First-principles data

We ran HSE06 on the (110) SnSeTe surface in Pnma (7.8 Å thick layer) and found that its computed bandgap is 0.0 eV.

When the Ta_Ti defect in Ti3AlC in Pm-3m (1 in every 24 substituted) is calculated with r2SCAN+D3(BJ)-ATM+SOC, the near-Fermi-level density of states (DOS, window half-width ≈ 0.4 eV) is 0.649 states/eV per atom.

We ran mBEEF on the Sn_In defect (next to 2 As and 2 P) in In2Ga5P6As in P1 (1 in every 4 substituted) and found that its computed largest gap near E_F is 1.269 eV and its computed electronic gap between occupied and empty levels is 0.000 eV.

When the (110) surface of TaCo in Cmcm (12.7 Å film) is calculated with HISS, the work function Φ is 4.1 eV.